First-principles data

Q: What does HSE06-D3(BJ)//r2SCAN+rVV10 give for the reaction O-Ta(NMe2)4* + O3 → O-Ta(NMe2)3(NMeCH2-OOOH)* (oxidant's insertion; following O-H* + Ta(NMe2)5 → O-Ta(NMe2)4* + HNMe2; the grafted Ta is bonded to one O of the surface) on hydroxylated (101) surface of α-cristobalite SiO$_{2}$, 4.9 OH nm⁻², all single silanols (periodic surface cell, 1.63 nm²) (remark: not checked against measurements; an electron probably moves on adsorption; the surface has already gained unpaired spins)?
A: The adsorption energy before reaction (negative if bound) is -1.34 eV.

Task: estimate the HSE06-D3(BJ)//r2SCAN+rVV10 with a ωB97M-V cluster correction result for the etch step (*Si)2(*SiF)SiF + H2O(g) → (*Si)2SiF(OH) + *SiHF (H2O breaking the Si-Si dimer bond) on F-terminated Si(100)-(2×1) (one F per dimer atom) (supercell cross-section 1.18 nm²) (remark: not checked against measurements).
Answer: adsorption energy before reaction (negative if bound) -0.55 eV